{"formula": "gaseous Ni(tmeda)(CH3O)Cl", "case": "tmeda: tetramethylethylenediamine", "xc": "ωB97M-V//ωB97X-D3(BJ)", "S–T gap (E_singlet − E_triplet) [kJ/mol]": 36.3}
{"formula": "gaseous Ru(acac)2", "case": "acac: acetylacetonato", "xc": "ωB97M-V//PBE0-D3(BJ)", "singlet–triplet splitting, E_S − E_T [kJ/mol]": 56.6}
{"formula": "gaseous Mo(OiPr)4", "xc": "ωB97M(2)//PBE0-D3(BJ)", "remark": "a ground state's spin is unsure", "singlet–triplet splitting, E_S − E_T [kJ/mol]": -4.4}
{"formula": "gaseous ReF5", "xc": "r2SCAN-D4//ωB97X-D3(BJ)", "remark": "the singlet is spin-contaminated, so the true gap may be twice this; strong spin-orbit coupling is left out", "S–T gap (E_singlet − E_triplet) [kJ/mol]": 42.0}
{"formula": "gaseous Co(acac)(cod)", "case": "acac: acetylacetonato, cod: 1,5-cyclooctadiene", "xc": "PBE0-D3(BJ)", "remark": "a ground state's spin is unsure", "singlet–triplet splitting, E_S − E_T [kJ/mol]": 16.1}
{"formula": "gaseous Rh(SiH2Cl)Cl2", "xc": "PW6B95-D3(BJ)//ωB97X-D3(BJ)", "S–T gap (E_singlet − E_triplet) [kJ/mol]": 7.6}
{"formula": "gaseous ReCl5", "xc": "r2SCAN-D4//ωB97X-D3(BJ)", "remark": "the singlet is spin-contaminated, so the true gap may be twice this; strong spin-orbit coupling is left out", "S–T gap (E_singlet − E_triplet) [kJ/mol]": 32.7}
{"formula": "gaseous MoHCl3", "xc": "PBE0-D3(BJ)//ωB97X-D3(BJ)", "remark": "the singlet is spin-contaminated, so the true gap may be twice this", "S–T gap (E_singlet − E_triplet) [kJ/mol]": 37.9}